Relaxed structures from a DFT study of SiH3SiH2 adsorbed on Ni/Si-terminated NiSi(111) precovered with 0.6 iPr-dad per nm²

They can include metastable forms and reference structures, such as a clean host or a free molecule. Learned potentials proposed many of the starting structures, and made any amorphous part.

A slab (C8H21N2Ni56Si66), relaxed in rev-vdW-DF2 with the first 68 atoms held:
153
Lattice="12.7812 0 0 -2.3901 12.0786 0 0 0 27.5" pbc="T T F"
Si 12.391 1.375 6
Si 5.402 4.395 6
Si 11.195 7.415 6
Si 4.207 10.434 6
Ni 7.761 0.351 6.214
Ni 0.773 3.371 6.214
Ni 6.566 6.391 6.214
Ni -0.422 9.41 6.214
Si 2.795 2.331 6.349
Si 8.588 5.351 6.349
Si 1.6 8.37 6.349
Si 7.393 11.39 6.349
Si 8.068 2.721 6.425
Si 1.08 5.741 6.425
Si 6.873 8.76 6.425
Si -0.115 11.78 6.425
Ni 10.09 1.681 6.56
Ni 3.102 4.701 6.56
Ni 8.895 7.721 6.56
Ni 1.907 10.74 6.56
Si 5.46 0.657 6.774
Si 11.253 3.677 6.774
Si 4.265 6.697 6.774
Si 10.058 9.716 6.774
Ni 4.741 2.824 7.511
Ni 10.534 5.844 7.511
Ni 3.546 8.863 7.511
Ni 9.339 11.883 7.511
Ni 1.213 1.257 7.78
Ni 7.007 4.277 7.78
Ni 0.018 7.296 7.78
Ni 5.811 10.316 7.78
Si 7.483 0.404 8.517
Si 0.494 3.424 8.517
Si 6.288 6.443 8.517
Si -0.701 9.463 8.517
Ni 8.646 2.4 8.731
Ni 1.658 5.42 8.731
Ni 7.451 8.439 8.731
Ni 0.463 11.459 8.731
Si 10.668 1.36 8.866
Si 3.16 1.75 8.942
Si 3.68 4.379 8.866
Si 8.953 4.77 8.942
Si 9.473 7.399 8.866
Si 1.965 7.789 8.942
Si 2.485 10.419 8.866
Si 7.758 10.809 8.942
Ni 5.182 0.71 9.077
Ni 10.975 3.73 9.077
Ni 3.987 6.749 9.077
Ni 9.78 9.769 9.077
Si 6.345 2.706 9.291
Si -0.643 5.725 9.291
Si 5.15 8.745 9.291
Si -1.838 11.765 9.291
Ni -0.167 1.853 10.028
Ni 5.627 4.873 10.028
Ni -1.362 7.892 10.028
Ni 4.432 10.912 10.028
Ni 9.087 0.286 10.296
Ni 2.099 3.305 10.296
Ni 7.892 6.325 10.296
Ni 0.903 9.345 10.296
Si 8.368 2.453 11.033
Si 1.38 5.472 11.033
Si 7.173 8.492 11.033
Si 0.185 11.512 11.033
Ni 3.726 1.421 11.232
Ni 9.511 4.45 11.244
Ni 8.339 10.476 11.219
Ni 2.541 7.492 11.255
Si 5.744 0.363 11.407
Si 11.528 3.376 11.417
Si 4.561 6.422 11.4
Si 9.832 6.824 11.426
Si 10.361 9.445 11.409
Si 11.021 0.755 11.498
Ni 6.043 2.729 11.549
Si 4.028 3.798 11.458
Si 2.854 9.845 11.458
Ni -0.93 5.752 11.584
Ni 4.875 8.788 11.591
Ni -2.116 11.799 11.576
Si 0.26 7.745 11.737
Si 1.439 1.741 11.776
Si 7.215 4.743 11.848
Si 6.059 10.785 11.794
Ni 7.695 0.885 12.527
Ni 0.692 3.911 12.53
Ni 6.49 6.934 12.594
Ni -0.549 9.975 12.683
Ni 2.942 5.351 12.83
Ni 8.773 8.381 12.833
Ni 1.75 11.392 12.844
Ni 9.937 2.315 12.856
Si 3.378 1.371 13.625
Si 9.197 4.383 13.608
Ni 10.327 6.456 13.636
Si 8.049 10.443 13.613
Ni 11.56 0.456 13.733
Ni 4.502 3.463 13.673
Si 2.267 7.411 13.665
Ni 3.327 9.506 13.68
Si 6.429 2.326 13.898
Si 4.863 5.858 13.946
Ni -0.08 7.521 13.903
Ni 1.06 1.736 13.965
Si 11.867 2.838 14.045
Si -0.587 5.281 13.984
Si 5.302 8.434 13.974
Si 10.745 8.709 14.004
Ni 5.665 10.697 13.981
Si -1.53 11.602 14.012
Si 3.717 11.896 13.961
Ni 6.833 4.639 14.129
Si 2.302 3.599 14.249
Si 8.15 6.665 14.22
Si 1.101 9.557 14.212
Si 9.312 0.514 14.261
N 10.783 9.38 15.622
H 6.692 4.469 15.805
C -1.477 10.71 15.846
H 2.996 10.093 16.03
N 0.927 10.187 15.969
Si 7.5 5.777 16.258
H 8.118 9.452 16.337
H 9.885 7.698 16.382
C -0.137 10.825 16.399
H -2.17 11.336 16.432
H 9.757 3.606 16.593
H 4.693 0.342 16.76
C 10.129 8.709 16.761
C 2.189 10.242 16.77
H 6.487 6.501 17.095
H 2.06 8.109 17.188
C 8.821 9.386 17.182
H 0.009 11.548 17.211
Si 9.224 4.713 17.445
C 2.431 11.579 17.459
H -0.783 8.004 17.622
H 8.991 10.404 17.567
C 2.213 9.054 17.73
H 10.347 5.632 17.8
H 3.469 11.599 17.82
C 11.09 8.539 17.937
H 8.337 8.806 17.984
H 3.189 9.007 18.233
H 1.778 11.735 18.332
H -1.4 9.515 18.358
H 1.427 9.149 18.495
H 8.686 4.128 18.714
H 10.608 7.965 18.742

A slab (C8H21N2Ni56Si66), relaxed in rev-vdW-DF2 with the first 68 atoms held:
153
Lattice="12.7812 0 0 -2.3901 12.0786 0 0 0 27.5" pbc="T T F"
Si 12.391 1.375 6
Si 5.402 4.395 6
Si 11.195 7.415 6
Si 4.207 10.434 6
Ni 7.761 0.351 6.214
Ni 0.773 3.371 6.214
Ni 6.566 6.391 6.214
Ni -0.422 9.41 6.214
Si 2.795 2.331 6.349
Si 8.588 5.351 6.349
Si 1.6 8.37 6.349
Si 7.393 11.39 6.349
Si 8.068 2.721 6.425
Si 1.08 5.741 6.425
Si 6.873 8.76 6.425
Si -0.115 11.78 6.425
Ni 10.09 1.681 6.56
Ni 3.102 4.701 6.56
Ni 8.895 7.721 6.56
Ni 1.907 10.74 6.56
Si 5.46 0.657 6.774
Si 11.253 3.677 6.774
Si 4.265 6.697 6.774
Si 10.058 9.716 6.774
Ni 4.741 2.824 7.511
Ni 10.534 5.844 7.511
Ni 3.546 8.863 7.511
Ni 9.339 11.883 7.511
Ni 1.213 1.257 7.78
Ni 7.007 4.277 7.78
Ni 0.018 7.296 7.78
Ni 5.811 10.316 7.78
Si 7.483 0.404 8.517
Si 0.494 3.424 8.517
Si 6.288 6.443 8.517
Si -0.701 9.463 8.517
Ni 8.646 2.4 8.731
Ni 1.658 5.42 8.731
Ni 7.451 8.439 8.731
Ni 0.463 11.459 8.731
Si 10.668 1.36 8.866
Si 3.16 1.75 8.942
Si 3.68 4.379 8.866
Si 8.953 4.77 8.942
Si 9.473 7.399 8.866
Si 1.965 7.789 8.942
Si 2.485 10.419 8.866
Si 7.758 10.809 8.942
Ni 5.182 0.71 9.077
Ni 10.975 3.73 9.077
Ni 3.987 6.749 9.077
Ni 9.78 9.769 9.077
Si 6.345 2.706 9.291
Si -0.643 5.725 9.291
Si 5.15 8.745 9.291
Si -1.838 11.765 9.291
Ni -0.167 1.853 10.028
Ni 5.627 4.873 10.028
Ni -1.362 7.892 10.028
Ni 4.432 10.912 10.028
Ni 9.087 0.286 10.296
Ni 2.099 3.305 10.296
Ni 7.892 6.325 10.296
Ni 0.903 9.345 10.296
Si 8.368 2.453 11.033
Si 1.38 5.472 11.033
Si 7.173 8.492 11.033
Si 0.185 11.512 11.033
Ni 3.736 1.437 11.247
Ni 9.523 4.44 11.229
Ni 2.534 7.459 11.233
Ni 8.329 10.51 11.259
Si 5.738 0.378 11.415
Si 11.032 0.793 11.45
Si 11.546 3.392 11.417
Si 4.55 6.398 11.413
Si 10.336 9.424 11.412
Si 2.834 9.832 11.448
Si 4.05 3.779 11.467
Si 9.825 6.807 11.495
Ni 6.073 2.733 11.582
Ni -0.93 5.758 11.575
Ni 4.864 8.77 11.578
Ni -2.124 11.81 11.583
Si 6.049 10.762 11.734
Si 1.454 1.719 11.765
Si 7.238 4.758 11.775
Si 0.242 7.761 11.796
Ni 6.488 6.931 12.54
Ni -0.504 9.938 12.527
Ni 0.706 3.906 12.578
Ni 7.618 0.905 12.679
Ni 9.926 2.33 12.84
Ni 2.956 5.322 12.822
Ni 8.749 8.376 12.857
Ni 1.752 11.358 12.856
Si 3.411 1.372 13.639
Si 9.187 4.395 13.626
Si 2.188 7.349 13.631
Ni 11.487 0.431 13.667
Ni 4.57 3.449 13.698
Ni 10.313 6.493 13.725
Ni 3.301 9.447 13.659
Si 8.04 10.418 13.673
Ni 1.039 1.584 13.93
Si -0.52 5.376 13.946
Ni 5.692 10.524 13.894
Si -1.734 11.393 13.946
Si 6.637 2.517 14.028
Si 11.887 2.82 13.953
Ni 6.861 4.733 13.963
Si 4.876 5.82 14.013
Ni -0.15 7.646 13.993
Si 5.177 8.282 13.984
Si 10.705 8.877 14.021
Si 3.732 11.706 13.981
Si 9.269 0.487 14.206
Si 1.096 9.551 14.225
Si 2.32 3.561 14.264
Si 8.1 6.607 14.257
N 6.169 0.263 15.61
C 6.68 1.592 15.856
N 9.089 1.091 15.971
H 11.162 1.061 16.029
H 2.831 10.652 16.295
H 3.559 0.431 16.423
C 8.018 1.71 16.413
H 5.98 2.206 16.448
Si 1.945 3.978 16.553
H 2.784 7.087 16.572
C 3.139 11.623 16.73
C 10.35 1.139 16.776
H 0.481 4.156 16.835
H 10.414 3.317 16.899
H 7.898 11.059 17.062
C 4.27 0.246 17.243
H 8.156 2.42 17.237
H 2.392 2.792 17.359
H 4.556 5.642 17.402
Si 3.078 5.866 17.386
C 10.549 2.437 17.547
H 5.01 10.787 17.455
H 4.501 1.21 17.724
C 8.02 11.974 17.661
C 4.136 11.328 17.849
H 11.582 2.458 17.924
H 1.379 11.693 17.993
H 8.996 11.928 18.164
H 6.874 0.179 18.329
H 9.881 2.524 18.418
H 7.23 11.998 18.427
H 3.662 10.71 18.626
H 2.637 6.131 18.793

A slab (C8H21N2Ni56Si66), relaxed in rev-vdW-DF2 with the first 68 atoms held:
153
Lattice="12.7812 0 0 -2.3901 12.0786 0 0 0 27.5" pbc="T T F"
Si 12.391 1.375 6
Si 5.402 4.395 6
Si 11.195 7.415 6
Si 4.207 10.434 6
Ni 7.761 0.351 6.214
Ni 0.773 3.371 6.214
Ni 6.566 6.391 6.214
Ni -0.422 9.41 6.214
Si 2.795 2.331 6.349
Si 8.588 5.351 6.349
Si 1.6 8.37 6.349
Si 7.393 11.39 6.349
Si 8.068 2.721 6.425
Si 1.08 5.741 6.425
Si 6.873 8.76 6.425
Si -0.115 11.78 6.425
Ni 10.09 1.681 6.56
Ni 3.102 4.701 6.56
Ni 8.895 7.721 6.56
Ni 1.907 10.74 6.56
Si 5.46 0.657 6.774
Si 11.253 3.677 6.774
Si 4.265 6.697 6.774
Si 10.058 9.716 6.774
Ni 4.741 2.824 7.511
Ni 10.534 5.844 7.511
Ni 3.546 8.863 7.511
Ni 9.339 11.883 7.511
Ni 1.213 1.257 7.78
Ni 7.007 4.277 7.78
Ni 0.018 7.296 7.78
Ni 5.811 10.316 7.78
Si 7.483 0.404 8.517
Si 0.494 3.424 8.517
Si 6.288 6.443 8.517
Si -0.701 9.463 8.517
Ni 8.646 2.4 8.731
Ni 1.658 5.42 8.731
Ni 7.451 8.439 8.731
Ni 0.463 11.459 8.731
Si 10.668 1.36 8.866
Si 3.16 1.75 8.942
Si 3.68 4.379 8.866
Si 8.953 4.77 8.942
Si 9.473 7.399 8.866
Si 1.965 7.789 8.942
Si 2.485 10.419 8.866
Si 7.758 10.809 8.942
Ni 5.182 0.71 9.077
Ni 10.975 3.73 9.077
Ni 3.987 6.749 9.077
Ni 9.78 9.769 9.077
Si 6.345 2.706 9.291
Si -0.643 5.725 9.291
Si 5.15 8.745 9.291
Si -1.838 11.765 9.291
Ni -0.167 1.853 10.028
Ni 5.627 4.873 10.028
Ni -1.362 7.892 10.028
Ni 4.432 10.912 10.028
Ni 9.087 0.286 10.296
Ni 2.099 3.305 10.296
Ni 7.892 6.325 10.296
Ni 0.903 9.345 10.296
Si 8.368 2.453 11.033
Si 1.38 5.472 11.033
Si 7.173 8.492 11.033
Si 0.185 11.512 11.033
Ni 9.525 4.441 11.237
Ni 2.538 7.488 11.25
Ni 8.337 10.481 11.217
Ni 3.722 1.438 11.268
Si 5.741 0.372 11.416
Si 11.535 3.367 11.432
Si 4.554 6.416 11.405
Si 9.828 6.805 11.447
Si 10.338 9.43 11.41
Si 11.029 0.75 11.488
Si 4.038 3.802 11.464
Si 2.845 9.854 11.458
Ni 6.052 2.743 11.578
Ni -0.924 5.745 11.58
Ni 4.863 8.792 11.579
Ni -2.112 11.788 11.579
Si 0.258 7.739 11.73
Si 1.437 1.728 11.76
Si 7.233 4.744 11.793
Si 6.057 10.784 11.789
Ni 7.688 0.885 12.543
Ni 6.487 6.925 12.54
Ni 0.689 3.909 12.562
Ni -0.561 9.954 12.671
Ni 2.964 5.365 12.81
Ni 8.745 8.325 12.846
Ni 9.936 2.29 12.851
Ni 1.74 11.402 12.858
Si 9.176 4.329 13.634
Si 8.04 10.398 13.612
Ni 11.567 0.412 13.718
Si 3.354 1.403 13.664
Ni 4.5 3.478 13.693
Ni 10.293 6.426 13.663
Si 2.26 7.394 13.66
Ni 3.317 9.503 13.674
Ni 1.046 1.711 13.938
Si 6.427 2.338 13.94
Ni -0.1 7.513 13.888
Si 5.276 8.393 13.944
Si 11.859 2.808 14.037
Ni 6.832 4.613 13.985
Si -0.598 5.276 13.983
Si 4.898 5.848 14.012
Si 10.717 8.693 13.981
Ni 5.651 10.667 13.972
Si -1.511 11.574 14.025
Si 3.712 11.891 13.975
Si 9.322 0.472 14.235
Si 8.085 6.521 14.232
Si 1.094 9.535 14.187
Si 2.278 3.668 14.272
N 10.753 9.353 15.603
C -1.461 10.665 15.849
H 2.984 9.83 16.046
N 0.929 10.076 15.966
H 9.71 7.721 16.289
H 8.143 9.659 16.404
C -0.121 10.711 16.428
Si 2.001 4.311 16.52
H -2.135 11.295 16.452
H 2.679 5.636 16.736
C 10.067 8.676 16.721
H 4.859 0.103 16.804
C 2.183 10.022 16.784
H 0.564 4.456 16.932
H 1.882 7.898 17.165
C 8.843 9.442 17.227
H 0.033 11.363 17.297
H -0.894 7.743 17.461
C 2.51 11.326 17.496
H 4.42 2.49 17.551
C 2.106 8.82 17.721
H 9.119 10.394 17.706
C 11.041 8.331 17.847
H 2.26 1.449 17.879
Si 3.002 2.75 17.947
H 3.536 11.261 17.887
H 8.31 8.837 17.976
H 3.073 8.687 18.228
H -1.347 9.243 18.327
H 1.844 11.527 18.349
H 1.327 8.966 18.486
H 10.531 7.743 18.625
H 2.988 3.19 19.378
